At the PBEsol level, a (110) film of Y2NiZn (about 10 Å thick, with Cu for the outermost Y) shows a mean distance to the nearest neighbour of 2.510 Å, a height between the outermost atoms of 7.006 Å and a distance from a replaced site to the nearest atom of the rest of the film of 2.436 Å.

At the r2SCAN level, the (110) Ti₆C₃O₂ surface in C2/m, monoclinic (4.3 Å thick film) shows a mean distance to the nearest neighbour of 2.012 Å, a distance between the film's outermost nuclei of 3.281 Å and a shortest distance between two atoms of 1.968 Å.

At the HSE06 level, the (100) SnCdNaKS₄ surface in I-4, tetragonal (10.5 Å thick film) shows a mean distance to the nearest neighbour of 2.551 Å, a distance between the film's outermost nuclei of 9.753 Å and a shortest distance between two atoms of 2.316 Å.

According to r2SCAN, the (001) Sn₄Au₂Ni surface in C2/m, monoclinic (5.8 Å thick film) has a mean distance to the nearest neighbour of 2.611 Å, a distance between the film's outermost nuclei of 5.185 Å and a shortest distance between two atoms of 2.599 Å.

According to r2SCAN, the (001) IrSr₂N₂ surface in I4/mmm, tetragonal (12.4 Å thick film) has a mean distance to the nearest neighbour of 2.177 Å, a distance between the film's outermost nuclei of 9.955 Å and a shortest distance between two atoms of 1.840 Å.

At the HSE06 level, the (11-20) SnTi₂O₆ surface in P-31m, trigonal (10.0 Å thick film) shows a mean distance to the nearest neighbour of 1.887 Å, a distance between the film's outermost nuclei of 9.413 Å and a shortest distance between two atoms of 1.818 Å.

At the HSE06+D3 level, a sheet of AgBSe₂ in P-1, triclinic (2 monolayers) shows a mean distance to the nearest neighbour of 2.077 Å, a height between the outermost atoms of 9.298 Å and a mean spacing of the layers of 6.091 Å.

At the r2SCAN level, the (11-20) Nb₄B₂SnGe surface in P-6m2, hexagonal (6.5 Å thick film) shows a mean distance to the nearest neighbour of 2.336 Å, a distance between the film's outermost nuclei of 5.238 Å and a shortest distance between two atoms of 2.184 Å.

According to HSE06, the (110) surface of rutile MgF2 in P42/mnm (13.1 Å film) has a mean distance to the nearest neighbour of 1.954 Å, a distance between the film's outermost nuclei of 12.50 Å and a shortest distance between two atoms of 1.893 Å.

At the HSE06 level, the (100) barium trisulfide surface in Aea2, orthorhombic (13.7 Å thick film) shows a mean distance to the nearest neighbour of 2.328 Å, a distance between the film's outermost nuclei of 12.36 Å and a shortest distance between two atoms of 2.065 Å.

According to r2SCAN, the (11-20) NiIr₃ surface in P-6m2, hexagonal (5.4 Å thick film) has a mean distance to the nearest neighbour of 2.509 Å, a distance between the film's outermost nuclei of 3.922 Å and a shortest distance between two atoms of 2.447 Å.

At the PBEsol level, the (110) Ni₂PtCoFe₂ surface in P4mm, tetragonal (3.6 Å thick film) shows a mean distance to the nearest neighbour of 2.390 Å, a distance between the film's outermost nuclei of 1.931 Å and a shortest distance between two atoms of 2.342 Å.